Calculated properties

- Sr2ScNbO6 [P4/mbm]: TPSS (remark: doubtful: it includes the strain energy of another functional's geometry) formation energy -3.1 eV per atom
- Si5GeN8 [Cc]: DFT-PBEsol (remark: doubtful) hole mass (harmonic mean over directions) 1.368 m_e
- Cd2Ag3PO6 [C2/m]: DFT-PBEsol volume 13 Å³ per atom
- Co5Ti [F-43m], +2.25% biaxial (001) strain at constant perpendicular cell length: DFT-PBEsol (remark: doubtful) mean distance to the nearest neighbour 2.436 Å, shortest distance from Co to its first shell of neighbours 2.305 Å, longest distance from Co to its first shell of neighbours 2.848 Å
- ZnSr4 [I4/mmm]: DFT-r2SCAN density of states within about 0.2 eV of the Fermi level 0.968 states/eV per atom
- Sc4Pd3 [R-3m]: DFT-HSE06 volume 20 Å³ per atom
- ZnCd4S4Te [Imm2]: DFT-r2SCAN volume 26 Å³ per atom
- BaCu [Pnma]: AM05 density of states within about 0.2 eV of the Fermi level 0.648 states/eV per atom